Computed values

Q: What does PBEsol on HSE06 geometries give for Li on Al's site next to a vacancy of N in wurtzite AlN (P63mc) (charge -2, spin 1/2, about Cs symmetry, nucleus: Al with 4 N at 1.86 to 1.91 Å, 5.86 Å from the atom with the most spin, mean of 2 alike)?
A: The quadrupole coupling eQVzz/h of ²⁷Al is -3.21 MHz and the net spin on the atom (in its Voronoi cell) is 0.009 electrons.

Q: What does HSE06 give for a Mo dopant on an Al site in alpha-Al2O3 (charge +2, spin 1/2, about C1 symmetry, nucleus: Al with 6 O at 1.85 to 1.98 Å, 3.57 Å from the atom with the most spin)?
A: The quadrupole coupling eQVzz/h of ²⁷Al is -1.73 MHz, the field-gradient asymmetry η is 0.52, the net spin on the atom (in its Voronoi cell) is 0.003 electrons, the net s spin on the atom (in its PAW sphere) is 0.001 electrons, the net p spin on the atom (in its PAW sphere) is 0.001 electrons and the net d spin on the atom (in its PAW sphere) is 0.001 electrons.